Calculated properties

Crystal; Symmetry; Method; Reflectance at a wavelength of 450 nm [%]; Reflectance at a wavelength of 550 nm [%]; Reflectance at a wavelength of 633 nm [%]; Reflectance at a wavelength of 650 nm [%]
Mn4Al13Si4; #216; r2SCAN meta-GGA; 56; 54; 53; 54